Computed values

We ran PBEsol on tetragonal (P42/nmc) HfO2 with Si on 12.5% of the cation sites, with the dopants filling adjacent cation planes in turn, normal to the polar phase's b axis (stress-free, Hf28Si4O64 cell) (remark: the same calculation in r2SCAN+rVV10 missed its lab check) and found that its mean static permittivity (at fixed strain) is 31.2, its lowest principal static permittivity (at fixed strain) is 25.0, its middle principal static permittivity (at fixed strain) is 31.6 and its highest principal static permittivity (at fixed strain) is 37.0.
When V_Mo in molybdenum disilicide in I4/mmm is calculated with r2SCAN, the relaxation volume (225-site supercell) is -3.0 Å³ and the distance from the vacant site to the nearest Si atom is 2.54 Å.